Mg4SnSiGe2O12 (P1) / DFT (PBE) (remark: doubtful: it includes the strain energy of another functional's geometry) / ΔH_mix relative to Mg2SnGeO6 (Cm) and Mg2SiGeO6 (Cm) -24.63 meV/atom